Calculated properties

tetragonal Ti2Pd2InSb (space group I-42d) by r2SCAN → In quadrupolar coupling magnitude 14.7 MHz, max. NQR freq. (In) 2.45 MHz, Vzz at the Sb nucleus 1.48 ×10²¹ V/m², electric field gradient asymmetry η at the antimony nucleus 0.00, Sb quadrupolar coupling magnitude 19.4 MHz, max. NQR freq. (Sb) 5.81 MHz
rhombohedral Mg2Pd3Al2 (space group R-3m) by r2SCAN → Al quadrupolar coupling magnitude 10.6 MHz, max. NQR freq. (Al) 3.17 MHz
cubic Be3Mn4Ge3O12S (space group P-43n) by r²SCAN+U → Mn quadrupolar coupling magnitude 12.5 MHz, max. NQR freq. (Mn) 3.74 MHz, Vzz at the Ge nucleus 0.52 ×10²¹ V/m², electric field gradient asymmetry η at the germanium nucleus 0.00, Ge quadrupolar coupling magnitude 2.45 MHz, max. NQR freq. (Ge) 0.408 MHz
tetragonal LaPd4Ag2 (space group I4/mmm) by r2SCAN → Pd quadrupolar coupling magnitude 151 MHz, max. NQR freq. (Pd) 44.3 MHz, Vzz at the Ag nucleus -1.52 ×10²¹ V/m², electric field gradient asymmetry η at the silver nucleus 0.00
monoclinic ScZrFe2Si2C (space group Cm) by r2SCAN → Zr quadrupolar coupling magnitude 6.98 MHz, max. NQR freq. (Zr) 2.07 MHz, Vzz at the C nucleus -3.02 ×10²¹ V/m², electric field gradient asymmetry η at the carbon nucleus 0.40
tetragonal Sr2Au3Al4Ge (space group P-4m2) by r2SCAN → Ge quadrupolar coupling magnitude 55.4 MHz, max. NQR freq. (Ge) 9.23 MHz
hexagonal Sc3Ru3SiP2 (space group P-62m) by r2SCAN → Ru quadrupolar coupling magnitude 36.3 MHz, max. NQR freq. (Ru) 10.8 MHz, Vzz at the Si nucleus -1.46 ×10²¹ V/m², electric field gradient asymmetry η at the silicon nucleus 0.00, Vzz at the P nucleus -3.91 ×10²¹ V/m², electric field gradient asymmetry η at the phosphorus nucleus 0.00
orthorhombic BaMg2Ni (space group Cmcm) by r2SCAN → Mg quadrupolar coupling magnitude 7.09 MHz, max. NQR freq. (Mg) 2.05 MHz, Vzz at the Ni nucleus 2.46 ×10²¹ V/m², electric field gradient asymmetry η at the nickel nucleus 0.50, Ni quadrupolar coupling magnitude 9.63 MHz, max. NQR freq. (Ni) 5.02 MHz
Rb2Sc2Sb2S (space group I4/mmm) by r²SCAN+rVV10 → Sc quadrupolar coupling magnitude 19.7 MHz, max. NQR freq. (Sc) 3.86 MHz, Vzz at the Sb nucleus -2.98 ×10²¹ V/m², electric field gradient asymmetry η at the antimony nucleus 0.00, Sb quadrupolar coupling magnitude 39.1 MHz, max. NQR freq. (Sb) 11.7 MHz
BaLa2TiO5 (space group Immm) by r²SCAN+U → La quadrupolar coupling magnitude 76.5 MHz, max. NQR freq. (La) 16.3 MHz, Vzz at the Ti nucleus 9.57 ×10²¹ V/m², electric field gradient asymmetry η at the titanium nucleus 0.14, Ti quadrupolar coupling magnitude 57.2 MHz, max. NQR freq. (Ti) 12.2 MHz
Bi3ScMo2O12 (space group C2/c) by r2SCAN → Mo quadrupolar coupling magnitude 2.44 MHz, max. NQR freq. (Mo) 0.691 MHz
monoclinic Sr2Cu(PO4)2 (space group C2/m) by r2SCAN → Cu quadrupolar coupling magnitude 35.2 MHz, max. NQR freq. (Cu) 17.6 MHz, Vzz at the P nucleus -2.05 ×10²¹ V/m², electric field gradient asymmetry η at the phosphorus nucleus 0.95
Sc5Co2Bi (space group I4/mcm) by r2SCAN → Bi quadrupolar coupling magnitude 146 MHz, max. NQR freq. (Bi) 23.9 MHz
tetragonal CaMg3GeN4 (space group I4_1/a) by r2SCAN → Ge quadrupolar coupling magnitude 17.4 MHz, max. NQR freq. (Ge) 2.78 MHz
Na2Cu2Si4O11·2H2O (space group P-1) by r²SCAN+U → Cu quadrupolar coupling magnitude 77.4 MHz, max. NQR freq. (Cu) 38.7 MHz
tetragonal Y2Ru5SiB2 (space group P4/mbm) by r2SCAN → B quadrupolar coupling magnitude 0.088 MHz, max. NQR freq. (B) 0.044 MHz
monoclinic In2GaAlSe6 (space group C2/c) by r²SCAN+rVV10 → Ga quadrupolar coupling magnitude 8.38 MHz, max. NQR freq. (Ga) 4.29 MHz, Vzz at the Al nucleus -0.25 ×10²¹ V/m², electric field gradient asymmetry η at the aluminum nucleus 0.41, Al quadrupolar coupling magnitude 0.878 MHz, max. NQR freq. (Al) 0.255 MHz
tetragonal VRhPdZn (space group P4mm) by r2SCAN → Zn quadrupolar coupling magnitude 2.46 MHz, max. NQR freq. (Zn) 0.726 MHz
tetragonal Sr2PdPt3Bi4 (space group P-4m2) by r²SCAN+rVV10 → Pd quadrupolar coupling magnitude 4.50 MHz, max. NQR freq. (Pd) 1.35 MHz
orthorhombic Ba2Zn2In (space group Immm) by r2SCAN → Zn quadrupolar coupling magnitude 13.7 MHz, max. NQR freq. (Zn) 3.68 MHz, Vzz at the In nucleus 4.28 ×10²¹ V/m², electric field gradient asymmetry η at the indium nucleus 0.07, In quadrupolar coupling magnitude 80.0 MHz, max. NQR freq. (In) 13.3 MHz
rhombohedral cobalt hexafluorozirconate (space group R-3) by r²SCAN+U → Zr quadrupolar coupling magnitude 1.17 MHz, max. NQR freq. (Zr) 0.350 MHz, Vzz at the F nucleus 6.81 ×10²¹ V/m², electric field gradient asymmetry η at the fluorine nucleus 0.04
monoclinic La2ZnNiO6 (space group C2/m) by r²SCAN+U → Zn quadrupolar coupling magnitude 1.44 MHz, max. NQR freq. (Zn) 0.404 MHz, Vzz at the Ni nucleus -0.57 ×10²¹ V/m², electric field gradient asymmetry η at the nickel nucleus 0.90, Ni quadrupolar coupling magnitude 2.22 MHz, max. NQR freq. (Ni) 1.25 MHz
orthorhombic LaGaAl2 (space group Cmcm) by r2SCAN → Ga quadrupolar coupling magnitude 6.02 MHz, max. NQR freq. (Ga) 3.02 MHz, Vzz at the Al nucleus -0.39 ×10²¹ V/m², electric field gradient asymmetry η at the aluminum nucleus 0.02, Al quadrupolar coupling magnitude 1.37 MHz, max. NQR freq. (Al) 0.410 MHz
rhombohedral SrNpAs2 (space group R-3m) by r²SCAN+rVV10 → As quadrupolar coupling magnitude 14.6 MHz, max. NQR freq. (As) 7.30 MHz
monoclinic Na2CuCdF6 (space group P2_1/c) by r²SCAN+U → Cu quadrupolar coupling magnitude 133 MHz, max. NQR freq. (Cu) 66.3 MHz, Vzz at the Cd nucleus -7.21 ×10²¹ V/m², electric field gradient asymmetry η at the cadmium nucleus 0.47
delafossite CuInO2 (space group R-3m) by r2SCAN → In quadrupolar coupling magnitude 145 MHz, max. NQR freq. (In) 24.2 MHz, Vzz at the O nucleus 1.51 ×10²¹ V/m², electric field gradient asymmetry η at the oxygen nucleus 0.00, O quadrupolar coupling magnitude 0.936 MHz, max. NQR freq. (O) 0.281 MHz
tetragonal BaCaMg (space group P4/nmm) by r2SCAN → Ca quadrupolar coupling magnitude 0.267 MHz, max. NQR freq. (Ca) 0.057 MHz, Vzz at the Mg nucleus -0.27 ×10²¹ V/m², electric field gradient asymmetry η at the magnesium nucleus 0.00, Mg quadrupolar coupling magnitude 1.28 MHz, max. NQR freq. (Mg) 0.384 MHz
monoclinic CaLaRhGe2 (space group C2/m) by r2SCAN → La quadrupolar coupling magnitude 34.6 MHz, max. NQR freq. (La) 7.11 MHz, Vzz at the Rh nucleus 14.5 ×10²¹ V/m², electric field gradient asymmetry η at the rhodium nucleus 0.23
hexagonal CaMg2In3 (space group P6_3/mmc) by r2SCAN → Mg quadrupolar coupling magnitude 4.70 MHz, max. NQR freq. (Mg) 1.41 MHz
rhombohedral Sc2HfFe9 (space group R-3m) by r2SCAN → Hf quadrupolar coupling magnitude 1557 MHz, max. NQR freq. (Hf) 334 MHz
SrAuSbTe3 (space group P21/m) by r²SCAN+rVV10 → Sb quadrupolar coupling magnitude 86.6 MHz, max. NQR freq. (Sb) 25.9 MHz
monoclinic In2Cr2TiS6 (space group C2/m) by r2SCAN → Cr quadrupolar coupling magnitude 2.54 MHz, max. NQR freq. (Cr) 1.38 MHz, Vzz at the Ti nucleus -0.99 ×10²¹ V/m², electric field gradient asymmetry η at the titanium nucleus 0.63, Ti quadrupolar coupling magnitude 5.90 MHz, max. NQR freq. (Ti) 1.21 MHz